r2SCAN+SOC predicts that tetragonal TaW5Au2 in P-4m2 (remark: doubtful: it includes the strain energy of another functional's geometry) has a formation energy referenced to the Pm-3n phases of W3Au and Ta3Au of -7.251 meV per atom.

r2SCAN+SOC predicts that Ta2WAu in Ama2 (remark: doubtful: it includes the strain energy of another functional's geometry) has a formation energy referenced to the Pm-3n phases of W3Au and Ta3Au of -10.89 meV per atom.